First-principles data

When Ag2GeS2Se (Cmc21) is calculated with DFT-PBEsol (remark: doubtful), the directionally averaged hole effective mass (harmonic mean) is 0.723 m₀. When BiSb3Si6S18 (P3) is calculated with DFT-r2SCAN, the directionally averaged hole effective mass (harmonic mean) is 1.685 m₀. When AlGaTe5 (I-4, no. 82) is calculated with PBEsol+D3(BJ), the directionally averaged hole effective mass (harmonic mean) is 0.226 m₀, the VRH shear modulus G is 25.12 GPa, the Hill Young's modulus EH is 61.19 GPa, the highest Γ-point phonon frequency of the simulation cell is 326.5 cm⁻¹, the mixing energy relative to Ga2Te5 and Al2Te5 in the I4/m structure is 0.928 meV/atom and the Poisson's ratio (Hill) is 0.218. When Y2NBr3 (C2/m, no. 12) is calculated with DFT-PBEsol, the directionally averaged hole effective mass (harmonic mean) is 2.787 m₀. When HfSnPtSe6 (Cm, no. 8) is calculated with rVV10, the directionally averaged hole effective mass (harmonic mean) is 0.353 m₀, the VRH shear modulus G is 17.79 GPa, the Hill Young's modulus EH is 45.78 GPa and the Poisson's ratio (Hill) is 0.286. When RbCdInI6 (P312, no. 149) is calculated with MGGAC, the directionally averaged hole effective mass (harmonic mean) is 1.347 m₀. When KAuBr3 (C2/m, no. 12) is calculated with DFT-HSE06 (remark: doubtful), the directionally averaged hole effective mass (harmonic mean) is 0.574 m₀. We ran DFT-r2SCAN on Al2S2Se (I4_1md, no. 109) and found that its directionally averaged hole effective mass (harmonic mean) is 1.915 m₀, its VRH shear modulus G is 22.81 GPa, its Hill Young's modulus EH is 55.50 GPa, its C11 is 79.82 GPa, its C12 is 10.74 GPa and its C13 is 14.76 GPa. When a sheet of ScSe2 (P-1) (3 layers) is calculated with SCAN+rVV10, the directionally averaged hole effective mass (harmonic mean) is 1.220 m₀. When ordered Mg0.5Cd0.5Se0.25Te0.75 (Amm2, no. 38) is calculated with DFT-r2SCAN, the directionally averaged hole effective mass (harmonic mean) is 0.357 m₀, the VRH shear modulus G is 14.48 GPa, the Hill Young's modulus EH is 38.89 GPa, the mixing energy relative to Cd4SeTe3 and Mg4SeTe3 in the Amm2 structure is 2.250 meV/atom, the Poisson's ratio (Hill) is 0.343 and the longitudinal sound velocity vl (polycrystalline) is 3.598 km s⁻¹. We ran SOGGA on LiLuSeS (P1) and found that its directionally averaged hole effective mass (harmonic mean) is 0.610 m₀ and its mixing energy relative to LiLuS2 and LiLuSe2 in the R-3m structure is 6.263 meV/atom. When SrCaGeS4 (Fdd2) is calculated with DFT-r2SCAN, the directionally averaged hole effective mass (harmonic mean) is 0.901 m₀ and the mixing energy relative to Ca2GeS4 and Sr2GeS4 in the Fddd structure is -1.066 meV/atom. When CdZn2Te3 (Imm2) is calculated with DFT (LDA), the directionally averaged hole effective mass (harmonic mean) is 0.149 m₀. When Sr2CaMgCl8 (Immm, no. 71) is calculated with DFT (LDA), the directionally averaged hole effective mass (harmonic mean) is 2.248 m₀ and the highest Γ-point phonon frequency of the simulation cell is 294.7 cm⁻¹. When ordered Rb0.5K0.5Na0.5Li0.5Te (Pmm2, no. 25) is calculated with DFT-HSE06 (remark: doubtful), the directionally averaged hole effective mass (harmonic mean) is 0.971 m₀. When SrMgCuF8 (Cm, no. 8) is calculated with DFT-PBEsol (remark: doubtful: the gap is so narrow that the bands may be inverted), the directionally averaged hole effective mass (harmonic mean) is 3.184 m₀. When Li4Ba2SrCaBi4 (C2/m) is calculated with DFT-r2SCAN, the directionally averaged hole effective mass (harmonic mean) is 0.153 m₀, the VRH shear modulus G is 23.75 GPa, the Hill Young's modulus EH is 56.73 GPa, the mixing energy relative to Li2BaSrBi2 and Li2BaCaBi2 in the P-3m1 structure is 6.369 meV/atom, the Poisson's ratio (Hill) is 0.195 and the longitudinal sound velocity vl (polycrystalline) is 3.298 km s⁻¹. When Na3CuHg2Ge2S8 (C2, no. 5) is calculated with DFT-r2SCAN, the directionally averaged hole effective mass (harmonic mean) is 0.823 m₀ and the mixing energy relative to Na2HgGeS4 and Cu2HgGeS4 in the I-42m structure is 24.83 meV/atom. When germanium disulfide (GeS2) (P2_1/c, no. 14) is calculated with r2SCAN+D3(BJ) (remark: doubtful), the directionally averaged hole effective mass (harmonic mean) is 0.823 m₀. When Sr4SbBr5 (C2/m, no. 12) is calculated with DFT-PBEsol, the directionally averaged hole effective mass (harmonic mean) is 0.523 m₀, the VRH shear modulus G is 8.67 GPa, the Hill Young's modulus EH is 21.60 GPa, the Poisson's ratio (Hill) is 0.246 and the longitudinal sound velocity vl (polycrystalline) is 2.569 km s⁻¹. We ran vdW-DF3-opt1 on ordered BeHg0.5Zn0.5Te2 (P3m1, no. 156) and found that its directionally averaged hole effective mass (harmonic mean) is 0.232 m₀. We ran rVV10 on a freestanding sheet of InGa2TeSe2 (Cm, no. 8) (thickness 1 layer) and found that its directionally averaged hole effective mass (harmonic mean) is 0.240 m₀. When SrCaSi (F-43m, no. 216) is calculated with DFT-PBEsol, the directionally averaged hole effective mass (harmonic mean) is 0.505 m₀, the VRH shear modulus G is 20.20 GPa, the Hill Young's modulus EH is 50.72 GPa, the C11 is 75.91 GPa and the C12 is 13.92 GPa. When ordered CdS0.6Te0.4 (Imm2, no. 44) is calculated with DFT-PBEsol (remark: doubtful: the gap is so narrow that the bands may be inverted), the directionally averaged hole effective mass (harmonic mean) is 0.418 m₀.